compound  symmetry  system  functional  remark  E(α = 1 μm⁻¹) [eV]
Ca3In2O6  Pbam, orthorhombic  -  r²SCAN with independent particles and HSE06's gap, where absorption reaches 1 per μm  -  3.65
ordered Sb2Se0.75S2.25  P-1, triclinic  -  r²SCAN with independent particles and HSE06's gap, where absorption reaches 1 per μm  -  1.72
CaSn2O5  Pbam  -  r²SCAN with independent particles and HSE06's gap, where absorption reaches 1 per μm  by direct transitions alone, 0.26 eV above the indirect gap  4.23
Sr2Cu(PO4)2  C2/m, monoclinic  -  r²SCAN+U with independent particles and r²SCAN+U's gap, where absorption reaches 1 per μm  by direct transitions alone, 0.07 eV above the indirect gap  2.55
β-TaON  -  -  r²SCAN+rVV10 with independent particles and HSE06's gap, where absorption reaches 1 per μm  by direct transitions alone, 0.32 eV above the indirect gap  3.45
orthorhombic CdTiO3  Pnma, orthorhombic  gap: HSE06, wavelength: 589, thickness: 500  r²SCAN with independent particles and HSE06's gap, where absorption reaches 1 per μm  -  3.98
AgZn2InSe4  Pmn21  gap: HSE06, wavelength: 1550, thickness: 500  r²SCAN+rVV10 with independent particles and HSE06's gap, where absorption reaches 1 per μm  -  1.68
KYGe2O6  C2/c, monoclinic  -  r²SCAN with independent particles and HSE06's gap, where absorption reaches 1 per μm  0.32 eV above the gap  5.81
K2Sb4S7  C2/c, monoclinic  -  r²SCAN with independent particles and HSE06's gap, where absorption reaches 1 per μm  by direct transitions alone, 0.39 eV above the indirect gap  2.24
Rb4V2O7  C2/m, monoclinic  -  r²SCAN+U with independent particles and r²SCAN+U's gap, where absorption reaches 1 per μm  by direct transitions alone, 0.04 eV above the indirect gap  3.98
LiSiBO4  I-4, tetragonal  gap: HSE06, wavelength: 589, thickness: 500  r²SCAN+rVV10 with independent particles and HSE06's gap, where absorption reaches 1 per μm  by direct transitions alone, 0.56 eV above the indirect gap  9.21
BaY2O4  Pnma, orthorhombic  gap: HSE06, wavelength: 589, thickness: 500  r²SCAN with independent particles and HSE06's gap, where absorption reaches 1 per μm  0.59 eV above the gap  5.45
β-CuB4O7  -  -  r²SCAN+U with independent particles and r²SCAN+U's gap, where absorption reaches 1 per μm  by direct transitions alone, 0.20 eV above the indirect gap  2.66
MgVO3  Cmcm, orthorhombic  -  r²SCAN+U with independent particles and r²SCAN+U's gap, where absorption reaches 1 per μm  -  2.64
Y4Ti3SnO14  R-3m  -  r²SCAN with independent particles and HSE06's gap, where absorption reaches 1 per μm  -  4.79
Mg(N3)2  Fddd  -  r²SCAN with independent particles and HSE06's gap, where absorption reaches 1 per μm  by direct transitions alone, 0.11 eV above the indirect gap  5.77